Simulation summary

wurtzite ZnO with 66.7% Mg on the cation sublattice, (0001) film, +1% epitaxial strain, one Mg₃₂Zn₁₆O₄₈ SQS supercell, single-domain state / r²SCAN+rVV10 (remark: not checked against measurements) / elastic constant C11 202 GPa / elastic constant C12 112 GPa / elastic constant C13 105 GPa / elastic constant C33 134 GPa / elastic constant C44 56 GPa
otherwise H-covered Si(110), band of the bend of SiH bonded to three Si (mixed with the bend of SiH bonded to Ge and two Si; 2 modes per cell) at the reacting site after the step SiH2Cl2(g) → SiHCl2* + H* (at two bonded surface atoms (bare Ge and bare Ge)), 1.3 nm² cell / DFT-PBEsol (remark: the product may have lower forms) / harmonic wavenumber (intensity-weighted mean) 595 cm-1
ferroelectric o-phase (Pca21) Hf₀.₅Zr₀.₅O₂ (111) layer between two grounded Ru (0001) contacts, film thickness 6 cation planes, ordered cation arrangement, misfit strain taken up by hcp Ru, sharp interfaces, no domain walls, P measured from cubic fluorite, H-rich upper interface (+1/2 per outermost cation), P toward the upper interface / PBEsol with a finer k-mesh on r²SCAN+rVV10 geometries (remark: the same calculation in HSE06 missed its lab check) / electron barrier (interface that the polarization points away from) 1.57 eV / electron barrier (interface that the polarization points toward) 1.65 eV / hole barrier (interface that the polarization points away from) 2.46 eV / hole barrier (interface that the polarization points toward) 2.38 eV
an N dangling bond (backed by two Ga and one Al) near the interface of Si3N4 on the polar faces of Al0.25Ga0.75N, 0.9 Å into the Al0.25Ga0.75N from interface 2, the N face, (000-1), of Al0.25Ga0.75N against Si3N4, total charge 0, reaction: N• + H2 → N-H + H / LC-ωPBE (remark: one path at one site in one model; the released atom ends up bonded, not free; an end point may not be fully relaxed; the path dips below its end; not checked against measurements) / energy of the final state relative to the neutral dangling bond alone and H2 in the gas -0.43 eV
bare (0001)-oriented β-Si₃N₄ surface, surface N atom (bonded to 2 Si, and to Si of the adsorbate; 0.2 Å below the adsorbate-free surface's top heavy atom) beside intact adsorbed SiCl4, adsorbed at an areal density of 0.67/nm² / r²SCAN+rVV10 (remark: the surface is metastable, as it has a lower form; at best metastable, as a reacted form is lower) / shortest bond length N-Si 1.72 Å / longest bond length N-Si 1.77 Å / bond length N-Si (to the adsorbate) 1.72 Å
Si(nPr)Cl3 adsorbed on bare TiN(100), coverage 0.86 per nm², intact / r²SCAN+rVV10 (remark: at best metastable, as a reacted form is lower in r2SCAN+rVV10; a bond of the surface opens) / shortest bond from adsorbate Cl to surface Ti 2.50 Å / shortest bond from adsorbate Si to surface N 1.73 Å / largest change in Si-Cl bond length on adsorption 0.347 Å / largest change in Si-C bond length on adsorption 0.042 Å
acetic acid attack in water that cleaves the Sn–O bond of a Sn(OH)₃-OSn(OH)₃ cluster used to model SnO₂, 3 additional explicit water molecules, 1 M etchant, alternative to the lowest pathway found, incoming group binds to the metal first / r²SCAN-D4/SMD//B3LYP-D4 (remark: this method missed its lab check; the metal has fewer neighbors than in many solids, so may react far more easily than its film; the metal may hold too few waters; ωB97M-V's barriers on metals are below measured ones; forms with a further bridge, which can be much lower, were left out) / Gibbs energy barrier at 25 °C (largest rise from the reactants or any minimum reached first) 50.7 kJ/mol
In-doped layered hexagonal Ga₀.₇₅Sc₀.₂₅N (2.08% of cation sites, layers held flat), stress-free, Ga₃₅Sc₁₂InN₄₈ SQS supercell, one configuration / DFT (LDA) (remark: not checked against measurements) / energy relative to the wurtzite phase 252.2 meV per formula unit
B20 cobalt monosilicide, Si on the Co site / DFT-PBEsol (remark: not checked against measurements) / change in formation energy at a hydrostatic volume change of -1.5% 130 meV / change in formation energy at a hydrostatic volume change of +1.5% -127 meV / change in formation energy at -2% biaxial strain in the (001) plane 194 meV / change in formation energy at +2% biaxial strain in the (001) plane -217 meV / change in formation energy at -1% strain under uniaxial stress along [100] 36 meV / change in formation energy at +1% strain under uniaxial stress along [100] -39 meV
molybdenum phosphide [P6̄m2], isolated [0001] nanowire with a diameter of 0.59 nm, made, 6 atoms per unit cell, composition Mo₃P₃ / DFT-r2SCAN (remark: not checked against measurements) / excess energy over the bulk crystal (0 K) 1.140 eV/atom / excess energy per nominal surface area (0 K) 1.86 J/m²
missing oxygen atom in amorphous In-Ga-Zn oxide with In, Ga and Zn in the atomic ratio 1:4:1, sample #8, 174 atoms / DD-PBE0 + transition-state theory with r²SCAN prefactors (remark: a learned potential made the glass; not checked against measurements) / log10 of the defect's diffusivity in cm²/s (charge +2, at 100 °C) -19.8 / log10 of the defect's diffusivity in cm²/s (charge +2, at 200 °C) -15.9 / log10 of the defect's diffusivity in cm²/s (charge +2, at 300 °C) -13.3 / log10 of the defect's diffusivity in cm²/s (charge +2, at 400 °C) -11.5
a-TiO₂ slab with 4.1 surface OH per nm², reaction O-H* + MoO2Cl2 → O-MoO2Cl* + HCl at a full inhibitor layer of ethanol (bound by EtOH + OH* → C2H5O* + H2O; 4.1 per nm²), less one molecule per cell,, 1.46 nm² supercell, gas pressure 10 Pa / transition-state theory on r²SCAN+rVV10 (remark: not checked against measurements; from a constrained structure, not a true saddle; one patch of a glass that a learned potential made; the products lie above the transition state; with estimated vibrations) / log10 of the prefactor of the reaction from the adsorbed state in s⁻¹ (400 °C) 13.2 / log10 of the rate constant of the reaction from the adsorbed state in s⁻¹ (400 °C) 4.3
bare Mo(110) slab, I atom (bonded to C, and to 3 Mo of the surface) of intact adsorbed EtI, adsorbed at an areal density of 0.89/nm² / PBEsol ΔSCF on r²SCAN+rVV10 geometries (remark: not checked against measurements; at best metastable, as a reacted form is lower) / core-level I 3d5/2 binding-energy shift (relative to I bonded to C in gaseous EtI, after adding the adsorbate-free surface's work function) -1.05 eV
α-quartz SiO2 [P3221], vacancy of Si next to interstitial H, charge -2, spin 1/2, about C1 symmetry, nucleus: O with 1 H at 1.40 Å and 1 Si at 1.55 Å, 2.77 Å from the atom with the most spin / r²SCAN on HSE06 geometries / quadrupole coupling eQVzz/h of ¹⁷O -2.62 MHz / net spin on the atom (in its Voronoi cell) 0.025 electrons
molecular O₂ at an interstitial site in a-Ga-Zn-O (Ga:Zn atomic ratio 1:2), site: beside a void, form at q = 0: triplet O₂, metal bonds: none on either O / DFT-HSE06 (remark: a learned potential made the glass; not checked against measurements, and a related check on crystals missed; one site in one model; includes a lasting rearrangement of the glass) / transition level below conduction band (0/-2) 0.59 eV / transition level below conduction band (0/-1) 0.71 eV / transition level below conduction band (-1/-2) 0.47 eV
CH₂CCH on Mo/N-terminated β-Mo₂N(001) / optB88-vdW//rev-vdW-DF2 (remark: the same calculation in rev-vdW-DF2 missed its lab check) / formation energy (against CH4(g) and H2(g)) 2.21 eV